Computed values

| Crystal | Symmetry | Case | Theory | Remark | Result |
|---|---|---|---|---|---|
| La4Ni3O10 | I4/mmm | - | r²SCAN | - | rigidity modulus 94 GPa; Young modulus 240 GPa |
| Zr5Mo | C2/m | (101) surface | r²SCAN | - | surface energy γ 1.65 J m⁻² |
| CuZn2GaTe4 | I-42m | - | the study of doping limits (r2SCAN, against HSE06's band edges) | - | n-type pinning energy below the CBM 0.82 eV; E_pin(p-type) − E_VBM 0.08 eV; min(n-type doping limit below CBM, p-type doping limit above VBM) 0.08 eV |
| LaSc2Se4 | Cmcm | (001) surface | r²SCAN | - | surface energy γ 0.65 J m⁻² |
| La2Ni2Ir(001) surface | Immm | spin polarisation off | r2SCAN+rVV10 | - | work function Φ 2.34 eV |
| SnN2 | Pa-3 | - | the study of doping limits (r2SCAN, against HSE06's band edges) | - | n-type pinning energy below the CBM 0.32 eV; E_pin(p-type) − E_VBM -0.43 eV; min(n-type doping limit below CBM, p-type doping limit above VBM) -0.43 eV |
| ZrCu6Si2 | P-3m1 | - | r²SCAN | - | weighted surface energy of the Wulff shape 1.655 J m⁻²; percentage of total facet area from the dominant form in the equilibrium morphology 43 %; flatness of the equilibrium crystal shape 1.1; degree of elongation of the equilibrium particle shape 1; sphericity of the equilibrium crystal shape 0.95; formation energy of a 5 nm nanoparticle -0.091 eV atom⁻¹ |
| argyrodite Ag9GaSe6(100) surface | P2_13 | - | r2SCAN+rVV10 | perhaps lowered by a distortion | surface energy γ 0.55 J m⁻² |
| Sc5As2Se2 | Cmce | - | r²SCAN | - | bulk modulus B0 81 GPa |
| YAl3N4 | Cm | - | LDA | - | volumetric mass density 3.94 g cm⁻³; signed distance to the hull of all other phases (positive above) 266 meV/atom |
| Pd2TlTe | P-6m2 | - | r2SCAN+rVV10 | - | volumetric mass density 10.73 g cm⁻³; signed distance to the hull of all other phases (positive above) 43 meV/atom; energy of cohesion 3.71 eV atom⁻¹; density of states at the Fermi energy 0.47 per eV per atom |
| Sc8OsIn23 | P4/mmm | - | r²SCAN | - | formation energy -0.36 eV atom⁻¹ |